Calculated properties

PW91 gives CrNbN<sub>2</sub> (P-6m2) (spin polarization neglected) (remark: doubtful: it includes the strain energy of another functional's geometry) an energy relative to the ferromagnetic start of 20.00 meV per Cr atom.
HSE06@PBE predicts that LiNbO3 (C2/m) has a calculated band gap of 5.55 eV. As measured, LiNbO3 (R3c) has an optical gap of 3.8 eV (optical absorption).
PBE+D3(BJ) gives Bi<sub>2</sub>InSbTe<sub>6</sub> (R3m) ((0001) biaxial strain, ε = -2.4%) a strain normal to the (0001) plane of 2.705 %.
DFT-PBEsol predicts that K<sub>2</sub>ZnZrO<sub>4</sub> (F-43m) has a calculated band gap of 1.95 eV.
LAK gives SnSi<sub>7</sub>C<sub>5</sub>Ge<sub>3</sub> (Pm) a density of states within about 0.4 eV of the Fermi level of 0.173 states/eV per atom.
DFT-PBEsol gives cuprite-type Ag<sub>2</sub>O ((001) biaxial strain, ε = -0.8%) an energy relative to the unstrained cell of -0.048 meV/atom and a mean in-plane stress, positive in tension of 0.009 GPa.
DFT-PBEsol predicts that NiCuAl<sub>3</sub> (P3m1) (2.5 GPa) has a density of states within about 0.2 eV of the Fermi level of 0.196 states/eV per atom.
DFT (LDA) predicts that MnPtPdNi (Pmmm) (+5.4% shear strain between [001] and [100]) has a net magnetic moment of 1.05 μB per atom.
DFT-PBE predicts that w-AlN has a formation energy of -1.45 eV per atom. Experiment gives it a formation enthalpy of -318 kJ/mol (hexagonal, 298 K).
revPBE predicts that PbHgS<sub>2</sub> (Amm2) has a calculated band gap of 0.00 eV.
DFT-PBE predicts that beta-SnF2 (P212121) has a calculated smallest direct gap of 3.754 eV.
revTPSS gives Lu4Sb3P (Pm-3m) a formation energy of -1.14 eV per atom.